DFT results

PBEsol run on orthorhombic Y2Ir3AuSi4 (C222, No. 21) finished: electronic density of states near the Fermi level (within about 0.4 eV) = 0.528 states/eV per atom
r2SCAN+SOC run on orthorhombic ScPtGe (Pnma, No. 62), neutral Pt-on-Ge antisite defect, 24-site supercell finished: electronic density of states near the Fermi level (within about 0.4 eV) = 0.450 states/eV per atom